First-principles data

Fe₂TiSb (Fm3̄m); r2SCAN; total magnetic moment per atom: 0.00 μ_B/atom
Sn3O4 (P42/mbc), temperature: 900, bands: hse06, carriers: holes, doping: 19; strained cells' levels (r2SCAN, without spin-orbit coupling); hole deformation potential Ξh: 2.7 eV
Cs4Fe3AuAl3H18 (P-1), (130) surface, no spin; r2SCAN+rVV10 (remark: may be polar); surface energy γ: 0.29 J/m²
MgGa2SiAs4 (I-4), (102) surface; r2SCAN+rVV10; surface energy γ: 0.81 J/m²